Computed values

CaCdBi₂S₄Br₂ (space group C2/m) was studied in r²SCAN, where its m_h* (harmonic average over directions) equals 1.001 m_0, its highest zone-center phonon frequency of the computed cell equals 306.0 cm⁻¹ and its ΔH_mix relative to CaBiS₂Br (C2/m) and CdBiS₂Br (C2/m) equals -13.83 meV atom⁻¹.
Y2Sc2InN5 (space group Immm) was studied in PBEsol (remark: without LO-TO splitting), where its ω_max(Γ) equals 601 cm⁻¹.
K2MgGeSe4 (space group I-42m) (+3.6% biaxial strain in the (110) plane, other dimensions held) was studied in AM05, where its theoretical direct band gap equals 2.004 eV.
Within HSE06, RbLiZnF6 (space group P312) is found to have a softest optical mode frequency at q = 0 (negative if unstable) of -441.8 cm⁻¹.